{"formula": "4L GaSe (AbbA/BaaB/AbbA/BaaB)", "case": "atomic planes listed from the bottom, A/B/C for anions and a/b/c for cations", "xc": "rev-vdW-DF2 with spin-orbit coupling", "remark": "not checked against measurements", "proportion of the conduction-band-edge state localised in layer 1 from the bottom [%]": 21, "proportion of the conduction-band-edge state localised in layer 2 from the bottom [%]": 29, "proportion of the conduction-band-edge state localised in layer 3 from the bottom [%]": 29, "proportion of the conduction-band-edge state localised in layer 4 from the bottom [%]": 21}